a-SiO<sub>2</sub> (4.1 OH/nm²), reaction AlH3(NMe3) → AlH3* + NMe3 (AlH3(NMe3) = trihydrido(trimethylamine)aluminium), 1.45 nm² supercell, gas pressure 10 Pa / transition-state theory on ωB97M-V//r²SCAN+rVV10 (remark: r2SCAN+rVV10 missed its lab check on sticking probabilities; one patch of a glass that a learned potential made; the saddle may be that of another motion; the slab has a lower form) / log10 k<sub>fwd</sub> (k<sub>fwd</sub> in s⁻¹, adsorbed reactant) at 250 °C 5.1
a-HfO<sub>2</sub> (6.7 OH/nm²), reaction O-[C6H12BO2]* + Hf(NMe2)4 → O-Hf(NMe2)3* + [C6H12BO2]NMe2 (Hf(NMe2)4 = tetrakis(dimethylamido)hafnium) at a full inhibitor layer of pinacolborane (bound by HBpin + H* → BC6H12O2* + H2; 3.3 per nm²), 1.19 nm² supercell, gas pressure 10 Pa / transition-state theory on HSE06-D3(BJ)//r²SCAN+rVV10 (remark: not checked against measurements; from a constrained structure, not a true saddle; one patch of a glass that a learned potential made; with estimated vibrations) / log10 k<sub>fwd</sub> (k<sub>fwd</sub> in s⁻¹, adsorbed reactant) at 250 °C -61.0
bare W(110) slab, reaction MoCp2H2 → C10H11Mo* + H* (by C-H scission; MoCp2H2 = bis(cyclopentadienyl)dihydridomolybdenum) at a full inhibitor layer of bis(dimethylamino)dimethylsilane (bound by SiMe2(NMe2)2 → SiC4H12N* + C2H6N*; 1.3 per nm²), 1.48 nm² supercell, gas pressure 10 Pa / transition-state theory on optB88-vdW//r²SCAN+rVV10 (remark: not checked against measurements; an unconfirmed saddle; other bonds change too; the inhibitors move aside, over an unknown barrier; the top may be a constrained point on the way into the layer; with estimated vibrations) / log10 k<sub>fwd</sub> (k<sub>fwd</sub> in s⁻¹, adsorbed reactant) at 250 °C 2.2 / common logarithm of the rate coefficient for the reverse process (per second) at 250 °C 5.1 / log10 of the reaction probability at 250 °C -8.1
hydroxylated (0001) surface of wurtzite ZnO with 5.6 bridging OH groups per nm², reaction Hf(NMe2)4 → Hf(NMe2)3* + NMe2* (Hf(NMe2)4 = tetrakis(dimethylamido)hafnium) at a full inhibitor layer of aniline (bound by aniline + OH* → C6H6N* + H2O; 4.9 per nm²), less one molecule per cell,, 1.44 nm² supercell, gas pressure 10 Pa / transition-state theory on rev-vdW-DF2//r²SCAN+rVV10 (remark: not checked against measurements; from a constrained structure, not a true saddle; the polar slab has an unscreened field; with estimated vibrations) / log10 k<sub>fwd</sub> (k<sub>fwd</sub> in s⁻¹, adsorbed reactant) at 250 °C -32.8